Hf-site Al complexed with Hf-site Zr in monoclinic HfO2 (P2_1/c) (charge 0, spin 1/2, about C1 symmetry, nucleus: O with 1 Al at 1.85 Å and 2 Hf at 2.04 to 2.13 Å, 2.65 Å from the atom with the most spin) was studied in r²SCAN on HSE06 geometries (remark: a lower, rearranged state exists; in a test radical the isotropic part was over 25% off the all-electron value), where its ¹⁷O A_iso equals -10.5 MHz and its anisotropic part b of the ¹⁷O hyperfine interaction (A∥ = a_iso + 2b) equals -9.46 MHz.
Zr-site Os in monoclinic ZrO2 (charge +2, spin 1, about C1 symmetry, nucleus: O with 1 Os at 1.98 Å and 2 Zr at 2.13 Å, 1.98 Å from the atom with the most spin) was studied in PBEsol on HSE06 geometries, where its ¹⁷O A_iso equals -3.47 MHz, its anisotropic part b of the ¹⁷O hyperfine interaction (A∥ = a_iso + 2b) equals -3.60 MHz, its quadrupolar coupling constant χ of oxygen-17 equals -5.00 MHz and its spin density integrated over the atom's Voronoi cell equals 0.060 electrons.